crystal & system & theory & remark & result \\
\hline
H_i in a-InGaSnZnO (In:Ga:Sn:Zn = 2:1:1:2) & mean over samples & DD-PBE0 + transition-state theory with r2SCAN prefactors & a learned potential made the glass; the activation energy is too high, to judge by measurements on In-Ga-Zn oxides & activation energy for defect diffusion (charge +1, 100–400 °C) 1.31 eV \\
interstitial H in amorphous In-W oxide (In:W = 14:1) & 156-atom sample no. 6 & HSE06 (relaxed in HSE06) + transition-state theory with r2SCAN prefactors & a learned potential made the glass; the activation energy is too high, to judge by measurements on In-Ga-Zn oxides; the highest saddle's energy is only estimated & activation energy for defect diffusion (charge +1, 100–400 °C) 1.43 eV; log10 of the diffusion pre-exponential factor D0 in cm²/s, charge state +1, 100 to 400 °C -1.6 \\